DFT results

| compound | case | functional | remark | result |
|---|---|---|---|---|
| low-density amorphous InGaZnO$_{4}$ (5.53 g/cm³) | O atom (neighbours Ga at 1.83 Å (which has 5 O), Zn at 1.96 Å (4 O), Zn at 2.03 Å (4 O), Zn at 2.23 Å (4 O)), defect-free, quenched sample 5, 1 eV broadening, energy scale calibrated to ZnO's measured peak | LAK with a full core hole on r2SCAN geometries | such values missed their lab check; a learned potential made the glass | oxygen K-edge XAS onset (0.25 Mb cross-section threshold) 532.27 eV; center of mass of the O K-edge XAS spectrum between 528 and 548 eV 538.55 eV; E$_{peak}$ (O K-edge XAS, peak 1 of 2) 535.4 eV; energy of the 2nd of 2 maxima in the oxygen K-edge X-ray absorption spectrum 537.5 eV |
| amorphous oxide of Ga and Zn in the atomic ratio 2:1 | O atom (neighbours Ga at 1.90 Å (which has 4 O), Ga at 1.91 Å (4 O), Zn at 1.97 Å (4 O), Zn at 2.14 Å (5 O)), defect-free, quenched sample 6, 1 eV broadening, energy scale calibrated to ZnO's measured peak | r2SCAN with half a core hole | such values missed their lab check; a learned potential made the glass | oxygen K-edge XAS onset (0.25 Mb cross-section threshold) 533.28 eV; center of mass of the O K-edge XAS spectrum between 528 and 548 eV 539.17 eV; E$_{peak}$ (O K-edge XAS, peak 1 of 3) 535.8 eV; energy of the 2nd of 3 maxima in the oxygen K-edge X-ray absorption spectrum 538.3 eV; E$_{peak}$ (O K-edge absorption, peak 3 of 3) 544.2 eV |
| amorphous oxide of Ga and Zn in the atomic ratio 5:1 | mean spectrum of 8 random O atoms, defect-free, quenched sample 1, 1 eV broadening, energy scale calibrated to ZnO's measured peak | r2SCAN with half a core hole | such values missed their lab check; a learned potential made the glass | oxygen K-edge XAS onset (0.25 Mb cross-section threshold) 532.90 eV; center of mass of the O K-edge XAS spectrum between 528 and 548 eV 539.26 eV; photon energy at the only peak of the oxygen K-edge X-ray absorption spectrum 535.2 eV |
| amorphous Ga-Zn oxide (Ga:Zn = 1:5) | O atom (neighbours Ga at 1.84 Å (which has 4 O), Zn at 1.94 Å (4 O), Zn at 2.08 Å (5 O), Zn at 2.32 Å (5 O)), defect-free, quenched sample 3, 1 eV broadening, energy scale calibrated to ZnO's measured peak | r2SCAN with a full core hole | such values missed their lab check; a learned potential made the glass | oxygen K-edge XAS onset (0.25 Mb cross-section threshold) 531.97 eV; center of mass of the O K-edge XAS spectrum between 528 and 548 eV 538.40 eV; E$_{peak}$ (O K-edge XAS, peak 1 of 2) 534.6 eV; energy of the 2nd of 2 maxima in the oxygen K-edge X-ray absorption spectrum 538.8 eV |
| amorphous oxide of In and Zn in the atomic ratio 1:2 | O atom (of a hydroxyl; neighbours Zn at 2.00 Å (which has 4 O), In at 2.17 Å (6 O), In at 2.24 Å (6 O); H at 1.020 Å; 1.02 Å from the defect) at interstitial H (charge +1; as a hydroxyl; nearest metals Zn at 2.3 Å, Zn at 2.4 Å, In at 2.4 Å, Zn at 2.4 Å and In at 2.8 Å), 1 eV broadening, energy scale calibrated to ZnO's measured peak | r2SCAN with a full core hole | such values missed their lab check; a learned potential made the glass | oxygen K-edge XAS onset (0.25 Mb cross-section threshold) 533.31 eV; center of mass of the O K-edge XAS spectrum between 528 and 548 eV 539.55 eV; E$_{peak}$ (O K-edge XAS, peak 1 of 2) 535.0 eV; energy of the 2nd of 2 maxima in the oxygen K-edge X-ray absorption spectrum 539.8 eV |
| amorphous oxide of In and Ga in the atomic ratio 2:1 | O atom (neighbours Ga at 1.97 Å (which has 6 O), In at 2.06 Å (5 O), In at 2.22 Å (6 O), Ga at 2.30 Å (5 O); 2.05 Å from the defect) at an O vacancy (charge +2; the missing O was bonded to 2 In and 1 Ga; nearest metals In at 2.2 Å, In at 2.2 Å, Ga at 2.9 Å, In at 3.1 Å and Ga at 3.2 Å), 1 eV broadening, energy scale calibrated to ZnO's measured peak | r2SCAN with half a core hole | such values missed their lab check; a learned potential made the glass | oxygen K-edge XAS onset (0.25 Mb cross-section threshold) 531.14 eV; center of mass of the O K-edge XAS spectrum between 528 and 548 eV 538.77 eV; E$_{peak}$ (O K-edge XAS, peak 1 of 3) 534.6 eV; energy of the 2nd of 3 maxima in the oxygen K-edge X-ray absorption spectrum 538.2 eV; E$_{peak}$ (O K-edge absorption, peak 3 of 3) 541.8 eV |
| amorphous multicomponent oxide with In, Ga and Zn cations in a mole ratio of 1:2:1 | O atom (neighbours Ga at 1.85 Å (which has 4 O), Ga at 1.86 Å (4 O), Zn at 2.03 Å (4 O); 3.43 Å from the defect) at an O vacancy (charge 0; the missing O was bonded to 1 In, 1 Ga and 1 Zn; nearest metals In at 1.3 Å, Ga at 1.7 Å, Zn at 3.2 Å, In at 3.4 Å and Zn at 3.5 Å), 1 eV broadening, energy scale calibrated to ZnO's measured peak | r2SCAN with half a core hole | such values missed their lab check; a learned potential made the glass; includes a lasting rearrangement of the glass | oxygen K-edge XAS onset (0.25 Mb cross-section threshold) 532.69 eV; center of mass of the O K-edge XAS spectrum between 528 and 548 eV 539.01 eV; E$_{peak}$ (O K-edge XAS, peak 1 of 2) 534.4 eV; energy of the 2nd of 2 maxima in the oxygen K-edge X-ray absorption spectrum 538.8 eV |
| amorphous oxide of In and Ga in the atomic ratio 1:2 | O atom (of those within 4 Å) whose 1s level changes most at an O vacancy (charge +2) | r2SCAN with half a core hole | such values missed their lab check; a learned potential made the glass; some sites include a lasting rearrangement of the glass | mean O K-edge absorption threshold energy over the 6 sites coordinated to 2 In and 2 Ga (defined at 0.25 Mb, 1 eV broadening, energy axis calibrated on the measured ZnO peak) 532.12 eV; mean O K-edge absorption threshold energy over the 16 sites coordinated to 1 In and 2 Ga (defined at 0.25 Mb, 1 eV broadening, energy axis calibrated on the measured ZnO peak) 532.25 eV; centre of gravity of the oxygen K-edge absorption spectrum over 528–548 eV, with 1 eV broadening and calibration to the measured peak of ZnO, averaged across 37 sites 538.96 eV; centre of gravity of the oxygen K-edge X-ray absorption from 528 to 548 eV, with 1 eV broadening and the energy scale set by the measured ZnO peak, smallest of 37 site values 538.24 eV; O K-edge absorption centroid (528–548 eV, 1 eV broadening, calibrated to the measured ZnO peak, maximum over 37 sites) 539.52 eV; 1σ(E$_{centroid}$) for O K-edge XAS over 37 sites 0.34 eV |